Computed values

[r²SCAN+rVV10] C10H11NO2S (space group #2): mean Bader basin volume (C) = 9.5 Å³, mean Bader basin volume (H) = 6.2 Å³, mean Bader basin volume (O) = 18.0 Å³, mean Bader basin volume (N) = 11.1 Å³, mean Bader basin volume (S) = 24.9 Å³
[r²SCAN+rVV10] Pb2ThF8 (space group C2/m): electron mass within layers = 0.83 m_e, electron density of states mass = 1.5 m_e, effective density of conduction states at 300 K = 4.8e+19 per cm³, distance to the next conduction band = 0.37 eV, hole mass = 4.6 m_e, hole mass within layers = 4.3 m_e
[r²SCAN+rVV10] C13H12N2O3 (space group #2): electron density of states mass = 4.1 m_e, effective density of conduction states at 300 K = 2.1e+20 per cm³, distance to the next conduction band = 0.37 eV, hole mass = 13 m_e, hole density of states mass = 7.7 m_e, effective density of valence states at 300 K = 5.4e+20 per cm³
[r²SCAN+rVV10] C5H4CuNS (space group C2/c): electrons per atom (filled shells, N 2p) = 3.3, band centre from the valence band top (filled shells, N 2p) = -5.75 eV, electrons per atom (filled shells, H 1s) = 0.6, band centre from the valence band top (filled shells, H 1s) = -7.29 eV, electrons per atom (filled shells, Cu 3d) = 9.7, band centre from the valence band top (filled shells, Cu 3d) = -1.77 eV
[DFT (r2SCAN)] Cd3F12LiRb4 (space group #229): interband ε2 (3 eV) = 0.01, interband ε2 (5 eV) = 0.00
[r²SCAN+rVV10] Ba2Bi4In (space group #139): calculated band gap with spin-orbit coupling = 0.00 eV
[DFT (r2SCAN)] Pt7Cu (space group Fm-3m): interband ε2 (0.5 eV) = 104, interband ε2 (0.75 eV) = 66, interband ε2 (1 eV) = 41, interband ε2 (1.25 eV) = 31, interband ε2 (1.5 eV) = 26, interband ε2 (2 eV) = 20
[r²SCAN with spin–orbit coupling] C21H36O8 (space group #1): r2SCAN gap with the coupling = 5.09 eV
[DFT (r2SCAN)] half-Heusler FeSbTi: volume = 18.0 Å³ per atom
[r²SCAN with spin–orbit coupling] B2Cs2O6Zr (space group #166): valence spin splitting = 0.00 meV, valence spin splitting coefficient α = 0.00 eV Å, conduction spin splitting = 0.00 meV, conduction spin splitting coefficient α = 0.00 eV Å
[r²SCAN+U] rubidium hexafluorotungstate(V) (space group #2): electrons per atom (filled shells, Rb 4p) = 6.0, band centre from the valence band top (filled shells, Rb 4p) = -9.50 eV, electrons per atom (filled shells, W 5d) = 2.9, band centre from the valence band top (filled shells, W 5d) = -5.85 eV, electrons per atom (filled shells, F 2p) = 5.5, band centre from the valence band top (filled shells, F 2p) = -5.08 eV
[hybrid DFT (HSE06)] qtz-C8H4F6N4Zn: calculated least direct gap = 5.78 eV, calculated band gap with spin-orbit coupling = 5.70 eV
[DFT (r2SCAN)] Sc6BiP4 (space group Cmcm): nearest neighbours (Sc–P) = 2.55 Å, nearest neighbours (Sc–Bi) = 2.97 Å
[DFT (r2SCAN)] thortveitite-type In2Ge2O7 (space group C2/m): shear modulus = 53.8 GPa, Young's modulus = 144 GPa, Poisson ratio = 0.34, density = 5.66 g/cm³, hydrostatic bulk modulus = 147 GPa, universal anisotropy index = 0.37
[DFT (r2SCAN)] Ge3La2PPt4 (space group #115): interband ε2 (0.5 eV) = 66, interband ε2 (0.75 eV) = 34, interband ε2 (1 eV) = 22, interband ε2 (1.25 eV) = 17, interband ε2 (1.5 eV) = 15, interband ε2 (2 eV) = 14
[DFT (r2SCAN)] Ru5ScTa4 (space group #123): resistivity times mean free path along worst axis = 28.9 ×10⁻¹⁶ Ω m², spin polarisation of current = 13 %